First-principles data

We ran r²SCAN on a free-standing 5.08 nm thick (100) film of TiN [Fm-3m] (24 atomic layers) (remark: this method missed its lab check on elements' work functions) and found that its WF is 2.80 eV.
We ran RPBE on rescaled r²SCAN geometries on a free-standing 1.8 nm thick (10-10) film of Ni2Al3 [P-3m1] (16 atomic layers, both faces Al-terminated) (remark: this method missed its lab check on elements' work functions) and found that its WF is 3.92 eV.
When Al(CH3)-covered Rh(100) (1.16 nm² cell) is calculated with rev-vdW-DF2, the Φ at 10.3 adsorbates per nm² is 4.97 eV and the mean atoms-in-molecules (Bader) net charge per adsorbate at 10.3 per square nanometre is 1.26 e.
We ran PBEsol on rescaled r²SCAN geometries on a free-standing [100] nanowire (d = 1.04 nm) of titanium disilicide [Cmcm] (21 atoms per repeat, as Ti7Si14) (remark: this method missed its lab check on elements' work functions) and found that its WF is 4.53 eV.